First-principles data

formula; case; method; remark; result
Si(111) with one H on each top Si atom; etch step (*Si)SiH3 + HF(g) → *SiH + SiH3F(g) (HF breaking the last Si-Si back bond), 1.15 nm² cell; r2SCAN+rVV10; not checked against measurements; "adsorption energy of the unreacted molecule (negative = exothermic) -0.16 eV; energy change of reaction, separated reactants to products after desorption -0.98 eV; reaction energy from the separated reactants to the adsorbed products, before desorption -1.07 eV; energy of the desorbed gaseous product relative to its adsorbed state 0.09 eV"
hydroxylated (101) face of α-cristobalite (SiO2) bearing 4.9 Q³ silanols per nm²; "etch step (*O)SiF3 + H2S(g) → *OH + SiF3(SH)(g) (H2S breaking the last Si-O back bond; once the site has reacted with 2 HF), 1.63 nm² cell"; r2SCAN+rVV10; not checked against measurements; "adsorption energy of the pre-reaction complex (negative if exothermic) -0.48 eV; ΣE(isolated products) − ΣE(isolated reactants) 0.82 eV; reaction energy ΔE at the most favourable site found (isolated reactants to isolated products) 0.74 eV; reaction energy from separated reactants to adsorbed products 0.25 eV; energy required to desorb the volatile reaction product 0.57 eV"